First-principles data

Task: estimate the WC result for ordered CdS0.25Se0.25Te0.5 [Pmm2, orthorhombic] (remark: doubtful: it includes the strain energy of another functional's geometry).
Answer: formation enthalpy -0.5 eV per atom

Q: What does DFT-LDA give for GaInCdSe4 [I-4, tetragonal]?
A: The formation enthalpy is -0.6 eV per atom.

Task: estimate the MACE-MPA-0+D3(BJ) (machine-learned potential) result for WZ InP.
Answer: formation enthalpy -0.2 eV per atom
When InP (F-43m) is measured, the formation enthalpy is -88.7 kJ/mol (298 K).

Task: estimate the vdW-DF-C09 result for ordered TiSi0.5Ge0.5 [Cmmm, orthorhombic] (remark: doubtful: it includes the strain energy of another functional's geometry).
Answer: formation enthalpy -0.6 eV per atom